Simulation summary

crystal & case & method & remark & result \\
\hline
the reaction N2H4* → NH2NH* + H* on Rh(111) precovered with 2.5 Me-amd per nm² & 1.57 nm² cell, Me-amd: N,N'-dimethylacetamidinate & rev-vdW-DF2 & not checked against measurements & energy of reaction with all species adsorbed separately -0.40 eV \\
α-AlF$_3$(01-12) with one extra AlF$_3$ formula unit & reaction Al(tfac)* + F* + Htfac(g) → Al(tfac)2* + HF(g) (tfac = trifluoroacetylacetonate) at the added Al atom (originally bonded to 5 F), in-plane supercell area: 1.92 nm2 & HSE06-D3(BJ)//r2SCAN+rVV10 & not checked against measurements; a state may be metastable & ΔE$_{rxn}$ for the ligand-uptake step -0.85 eV \\